First-principles data

Formula, Symmetry, System, Method, Result
LaPt, Cmcm, "(100) surface, 7.9 Å film", r²SCAN, average nearest-neighbor distance ⟨dNN⟩ 2.895 Å; extent of the slab's atomic coordinates along the surface normal 5.992 Å; shortest interatomic contact 2.869 Å
PdAuAg, C2, "(100) surface, 9.2 Å film", r²SCAN, average nearest-neighbor distance ⟨dNN⟩ 2.802 Å; extent of the slab's atomic coordinates along the surface normal 7.143 Å; shortest interatomic contact 2.767 Å
Ir₅CoAl₄(110) surface, P4/mmm, 4.2 Å slab, GGA-PBEsol, average nearest-neighbor distance ⟨dNN⟩ 2.545 Å; extent of the slab's atomic coordinates along the surface normal 2.300 Å; shortest interatomic contact 2.482 Å
MgTiIrAl(110) surface, F-43m, 17.5 Å slab, r²SCAN, average nearest-neighbor distance ⟨dNN⟩ 2.631 Å; extent of the slab's atomic coordinates along the surface normal 16.92 Å; shortest interatomic contact 2.496 Å
half-Heusler ZrNiBi(110) surface, -, 11.0 Å slab, r²SCAN, average nearest-neighbor distance ⟨dNN⟩ 2.637 Å; extent of the slab's atomic coordinates along the surface normal 9.324 Å; shortest interatomic contact 2.530 Å
VPd₅(100) surface, Cmmm, 5.8 Å slab, r²SCAN, average nearest-neighbor distance ⟨dNN⟩ 2.647 Å; extent of the slab's atomic coordinates along the surface normal 4.029 Å; shortest interatomic contact 2.607 Å
VNi₅(110) surface, C2/m, 12.5 Å slab, r²SCAN, average nearest-neighbor distance ⟨dNN⟩ 2.412 Å; extent of the slab's atomic coordinates along the surface normal 11.32 Å; shortest interatomic contact 2.368 Å
BaPd₂Ga(010) surface, Pmmn, 13.9 Å slab, r²SCAN, average nearest-neighbor distance ⟨dNN⟩ 2.727 Å; extent of the slab's atomic coordinates along the surface normal 12.91 Å; shortest interatomic contact 2.521 Å
FePt₂Ni₂(11-20) surface, R3m, 9.3 Å slab, r²SCAN, average nearest-neighbor distance ⟨dNN⟩ 2.497 Å; extent of the slab's atomic coordinates along the surface normal 8.018 Å; shortest interatomic contact 2.313 Å
Ca2RuGa3, P63/mmc, "(10-10) surface, 14.2 Å film", r²SCAN, average nearest-neighbor distance ⟨dNN⟩ 2.760 Å; extent of the slab's atomic coordinates along the surface normal 12.72 Å; shortest interatomic contact 2.577 Å
SrMgAg₂Zn₂(10-10) surface, P-3m1, 11.7 Å slab, r²SCAN, average nearest-neighbor distance ⟨dNN⟩ 2.763 Å; extent of the slab's atomic coordinates along the surface normal 10.35 Å; shortest interatomic contact 2.563 Å
NiV₂Se₄(010) surface, C2/m, 5.0 Å slab, r²SCAN, average nearest-neighbor distance ⟨dNN⟩ 2.364 Å; extent of the slab's atomic coordinates along the surface normal 4.062 Å; shortest interatomic contact 2.254 Å
GaAlS₂Se(010) surface, Cm, 9.3 Å slab, HSE, average nearest-neighbor distance ⟨dNN⟩ 2.232 Å; extent of the slab's atomic coordinates along the surface normal 9.259 Å; shortest interatomic contact 2.167 Å
Ti5Ru6Al, Immm, "(001) surface, 6.4 Å film", r²SCAN, average nearest-neighbor distance ⟨dNN⟩ 2.577 Å; extent of the slab's atomic coordinates along the surface normal 4.319 Å; shortest interatomic contact 2.559 Å
Te₂Se, R3m, "sheet, thickness of 2 layers", r2SCAN+D3(BJ), average nearest-neighbor distance ⟨dNN⟩ 2.890 Å; thickness t measured between outermost atomic centres 9.958 Å; average spacing between neighboring layers 6.502 Å
Cu₂GeSSe₂(100) surface, Imm2, 11.7 Å slab, GGA-PBEsol, average nearest-neighbor distance ⟨dNN⟩ 2.279 Å; extent of the slab's atomic coordinates along the surface normal 10.07 Å; shortest interatomic contact 2.199 Å
BaCuBiSe₃(010) surface, P2₁/m, 10.4 Å slab, HSE, average nearest-neighbor distance ⟨dNN⟩ 2.684 Å; extent of the slab's atomic coordinates along the surface normal 9.030 Å; shortest interatomic contact 2.383 Å
BaMgGa₃(100) surface, I-4m2, 13.5 Å slab, GGA-PBEsol, average nearest-neighbor distance ⟨dNN⟩ 2.806 Å; extent of the slab's atomic coordinates along the surface normal 11.72 Å; shortest interatomic contact 2.586 Å
LuAg₄(100) surface, I4/m, 9.9 Å slab, r²SCAN, average nearest-neighbor distance ⟨dNN⟩ 2.861 Å; extent of the slab's atomic coordinates along the surface normal 9.021 Å; shortest interatomic contact 2.777 Å
KGeO6I, P312, "(11-20) surface, 5.0 Å film", HSE, average nearest-neighbor distance ⟨dNN⟩ 1.854 Å; extent of the slab's atomic coordinates along the surface normal 4.437 Å; shortest interatomic contact 1.646 Å
Mg₂LaSnGe(100) surface, I4mm, 8.8 Å slab, GGA-PBEsol, average nearest-neighbor distance ⟨dNN⟩ 2.801 Å; extent of the slab's atomic coordinates along the surface normal 7.379 Å; shortest interatomic contact 2.639 Å
LuScO3, P63/mmc, "(11-20) surface, 5.3 Å film", HSE, average nearest-neighbor distance ⟨dNN⟩ 2.043 Å; extent of the slab's atomic coordinates along the surface normal 3.508 Å; shortest interatomic contact 1.930 Å
CoVO₄(100) surface, C2/m, 5.5 Å slab, HSE, average nearest-neighbor distance ⟨dNN⟩ 1.755 Å; extent of the slab's atomic coordinates along the surface normal 4.049 Å; shortest interatomic contact 1.610 Å
BaAuIn₂Si(100) surface, I4mm, 6.9 Å slab, r²SCAN, average nearest-neighbor distance ⟨dNN⟩ 2.819 Å; extent of the slab's atomic coordinates along the surface normal 5.309 Å; shortest interatomic contact 2.478 Å